## GaAuSr$_2$ in Amm2
PBEsol results
bulk modulus: 35 GPa

## NbWMoSe6 in P3m1
r2SCAN+rVV10 results
bulk modulus: 50 GPa

## BiSnCa$_2$O$_6$ in R3
MACE-MPA-0 (machine-learned potential) results
bulk modulus: 116 GPa

## Zn$_2$YbP$_2$ in P$\bar{3}$m1
r2SCAN results
bulk modulus: 79 GPa

## CsAsH in C2/m
PET-MAD-S 1.6 (machine-learned potential) results
bulk modulus: 11 GPa

## Au$_7$Ta$_5$ in C2/m
MACE-MPA-0 (machine-learned potential) results
bulk modulus: 195 GPa

## Ni$_3$Ta$_2$ in P4/nmm
SevenNet-l3i5 (machine-learned potential) results
bulk modulus: 188 GPa

## Au$_2$MnMg in Fm$\bar{3}$m
r2SCAN results
bulk modulus: 107 GPa

## Cu$_2$BiLaO$_4$ in P$\bar{3}$m1
HSE06 results
bulk modulus: 102 GPa

## Li$_2$MgSiS$_4$ in I$\bar{4}$2m
MACE-MPA-0 (machine-learned potential) results
bulk modulus: 42 GPa

## V$_2$TiWO$_8$ in Cm
PET-OMat-S (machine-learned potential) results
bulk modulus: 156 GPa

## Cr3Sn in Pm-3n, on the lattice of Cr3Al
r2SCAN results
bulk modulus: 374 GPa

## AuCaSrN in Cmcm
SevenNet-l3i5 (machine-learned potential) results
bulk modulus: 46 GPa

## TaTi5Pt2 in P-4m2, on the lattice of TaTi5Fe2
HSE06 results
bulk modulus: 244 GPa

## Ba$_4$AsO$_6$ in R$\bar{3}$c
PBEsol results
bulk modulus: 78 GPa

## Pb$_3$SeO$_6$ in R$\bar{3}$
SevenNet-l3i5 (machine-learned potential) results
bulk modulus: 70 GPa

## Fe$_4$Sb$_5$O$_{13}$ in P$\bar{1}$
MACE-MPA-0 (machine-learned potential) results
remark: not the ground state
bulk modulus: 34 GPa

## ordered ZnSe$_{0.8}$Te$_{0.2}$ in R3m
SevenNet-0 (machine-learned potential) results
bulk modulus: 54 GPa

## Ni$_7$Mn in I4/mmm
PET-OMat-S (machine-learned potential) results
bulk modulus: 183 GPa

## La8Au2Ag in C2/m
PET-MAD-S 1.6 (machine-learned potential) results
bulk modulus: 31 GPa

## Ru$_6$Pd in R$\bar{3}$m
PBEsol results
bulk modulus: 315 GPa

## Cu$_6$Co in R$\bar{3}$m
EAM (force field) results
bulk modulus: 136 GPa

## Al$_4$GaP$_4$As in I$\bar{4}$
r2SCAN results
bulk modulus: 88 GPa

## IrCo2NiGe4 in Pm
MACE-MPA-0 (machine-learned potential) results
bulk modulus: 144 GPa

## AgNi2IO6 in R3
r2SCAN results
remark: not the ground state
bulk modulus: 142 GPa

## RuNb$_2$ in I4/mcm
SevenNet-l3i5 (machine-learned potential) results
bulk modulus: 181 GPa

## Al$_4$NP$_2$As in Pm
PET-OMAD-S (machine-learned potential) results
bulk modulus: 93 GPa

## AlHgZr$_2$ in Amm2
PET-OMat-S (machine-learned potential) results
bulk modulus: 105 GPa

## TiMoCSi in R3m
PET-MAD-S 1.6 (machine-learned potential) results
bulk modulus: 180 GPa

## Ag8Pb in I4/mmm
PET-MAD-S 1.6 (machine-learned potential) results
bulk modulus: 76 GPa

## Pt$_5$ScAs in P4/mmm
r2SCAN results
bulk modulus: 207 GPa

## CaPd2SiP in I4mm
PET-OMat-S (machine-learned potential) results
bulk modulus: 107 GPa